Task: estimate the HSE06 on r²SCAN geometries result for an In atom (with a share of the trapped electrons; neighbours O at 2.14, 2.16, 2.28 and 2.58 Å; nearest metal Zn at 2.55 Å; 3.28 Å from the defect) at interstitial H (charge -1; as a hydroxyl; nearest metals Zn at 2.5 Å, Ga at 2.6 Å, Ga at 2.6 Å, Zn at 2.7 Å and In at 3.0 Å) in amorphous InGaZnO4 (remark: such values missed their lab check, which had only other elements; a learned potential made the glass; it may ionize in a larger cell; metals trap two of the electrons, and in HSE06 such forms are almost never as stable as charge +1; includes a lasting rearrangement of the glass).
Answer: C_Q(¹¹⁵In) -393 MHz and quadrupolar asymmetry parameter ηQ 0.61